Computed values

## single-layer MoTe2 channel with a Hf0.7Si0.3O2 dielectric
r2SCAN results
remark: a learned potential made the glass; this method failed its lab check
dielectric layer mass density: 6.655 g/cm3
ion-clamped dielectric constant of the insulator: 3.374

## Al_Ge at the GaAs/Ge(001) heterointerface, 1.55×10¹⁴/cm²
HSE06 results
energy change on moving the impurity from bulk germanium to the interface: -0.72 eV

## I-42d ZnSnP2(110) on P-4m2 InGaP2(100) [zincblende (110)]
r2SCAN+rVV10 with HSE06 band edges results
remark: not checked against measurements
E_v(ZnSnP2) - E_v(InGaP2): 0.02 eV
E_c(ZnSnP2) - E_c(InGaP2): -0.04 eV

## orthorhombic AlGaN2(010) [wurtzite (10-10)] covered by trigonal Sc2C(01-11)
r2SCAN+rVV10 results
remark: this method failed a lab check: work of separation
work of interfacial separation: 2.44 J m⁻²

## crystalline W3YN4 on amorphous Al2O3
r2SCAN results
remark: a learned potential made the glass
vacuum WF of the gate electrode with the dielectric removed: 2.900 eV
unrelaxed work of separation: 1.641 J m⁻²

## Au(001) on YOF(0001)
r2SCAN+rVV10 results
remark: this method failed a lab check: a work of adhesion's change between two substrates
work of separation (WoS): 0.46 J m⁻²
work of adhesion (lesser of the work of separation and twice the metal surface energy): 0.46 J m⁻²
Young's contact angle: 132 degrees

## B1 LaBi(100) covered by body-centered cubic W(110)
r2SCAN+rVV10 results
work of interfacial separation: 2.16 J m⁻²
shortest nearest-neighbour distance across the interface: 2.86 Å
work function of W minus that of LaBi: 1.02 eV

## single-layer GaTe supported on HfSiS
r2SCAN+rVV10 with HSE06 band edges results
remark: this method failed a lab check: a barrier's change between two contacts, against spectra
electron Schottky barrier: 1.108 eV
hole Schottky barrier: 1.014 eV

## monoclinic MgV2O6(10-1) covered by orthorhombic MoGe2(100)
r2SCAN+rVV10 results
shortest nearest-neighbour distance across the interface: 1.87 Å
interfacial dipole: -0.34 eV

## Fm-3m YSb(100) on R-3c TeO3(12-32)
r2SCAN+rVV10 with HSE06 band edges results
remark: this method failed a lab check: a barrier's change between two metals on one substrate
electron Schottky barrier: -0.16 eV
hole Schottky barrier: 3.30 eV

## ZrCr2 on GaN(10-10)
r2SCAN results
interface energy per unit area: 0.45 J m⁻²

## crystalline Hf3AlC4–ZrO2 interface, with 2 interfacial O atoms per nm²
r2SCAN with HSE06 band edges results
remark: a learned potential made the glass; doubtful
hole Schottky barrier: 4.323 eV

## anosovite-type Ta3N5(001) covered by cubic CaS(100)
r2SCAN+rVV10 results
work of interfacial separation: 1.00 J m⁻²
shortest nearest-neighbour distance across the interface: 2.42 Å
interfacial dipole: -0.29 eV

## CaHfO3/Ba0.5Sr0.5Hf0.25Sn0.75O3 on Ba0.5Sr0.5Hf0.25Sn0.75O3(001)
a dielectric-dependent hybrid + spin-orbit coupling results
E_v(CaHfO3) - E_v(Ba0.5Sr0.5Hf0.25Sn0.75O3): 0.200 eV
computed bandgap of CaHfO3: 6.509 eV
computed bandgap of Ba0.5Sr0.5Hf0.25Sn0.75O3: 4.963 eV

## CdTe(001) with a LaIr5 overlayer
r2SCAN with HSE06 band edges results
remark: this method failed its lab check
electron Schottky barrier: 0.17 eV
hole Schottky barrier: 1.07 eV

## interstitial Cu at the Ge/Si(110) interface, 1.59×10¹⁴/cm²
HSE06 results
remark: another sort of site lies lower
energy change on moving the impurity from bulk silicon to the interface: 0.04 eV
energy change on moving the impurity from bulk germanium to the interface: -0.27 eV
E(impurity in Ge) − E(impurity in Si): 0.30 eV